Simulation summary

- Mg₃Pd₃Ga₂ (space group Cmcm, #63), (001) surface, 13.1 Å thin film: r²SCAN average nearest-neighbor distance 2.571 Å, vertical distance between the film's topmost and bottommost nuclei 11.32 Å, shortest interatomic distance 2.492 Å